Calculated properties

r2SCAN + one-dimensional multiphonon theory with HSE06 coupling gives Pb on Al's site in α-Al2O3 (space group R-3c) (net spin 1 μB at charge 0 and 0 μB at charge -1) (remark: such values missed their lab check badly, and real capture can be far faster) an electron capture cross section by direct multiphonon emission at 300 K for the defect in charge state 0 of 2.6e-22 cm². r2SCAN + one-dimensional multiphonon theory with HSE06 coupling gives Ti substituting for Hf complexed with interstitial H (Ti_Hf–H_i) in monoclinic hafnium oxide (total magnetization (μB): 0 for q = -1, 1 for q = -2, metastable minimum for q = -2) (remark: one charge is never the lowest (negative U); the pair isn't bound at some charges; from an extrapolated curve; such values missed their lab check badly, and real capture can be far faster) an electron capture cross section by direct multiphonon emission at 300 K for the defect in charge state -1 of 2.4e-17 cm².